Computed values

## ScAsTe [Pnma], temperature: 300, doping: 20
scattering in proportion to the density of states in r2SCAN with spin-orbit coupling results
Seebeck coefficient at 300 K and an electron concentration of 10²⁰ cm⁻³ with a scattering rate proportional to the density of states: -64 μV/K
thermopower at p = 10²⁰ cm⁻³ and T = 300 K with a scattering rate proportional to the density of states: 85 μV/K

## CaSn4Te5 [I4/mmm], temperature: 300, doping: 20
scattering in proportion to the density of states in r2SCAN with spin-orbit coupling results
Seebeck coefficient at 300 K and an electron concentration of 10²⁰ cm⁻³ with a scattering rate proportional to the density of states: -1 μV/K
thermopower at p = 10²⁰ cm⁻³ and T = 300 K with a scattering rate proportional to the density of states: 0.0 μV/K

## AgCuZnSiTe4 [I-4], temperature: 300, doping: 20
scattering in proportion to the density of states in r2SCAN with spin-orbit coupling results
Seebeck coefficient at 300 K and an electron concentration of 10²⁰ cm⁻³ with a scattering rate proportional to the density of states: -25 μV/K
thermopower at p = 10²⁰ cm⁻³ and T = 300 K with a scattering rate proportional to the density of states: 47 μV/K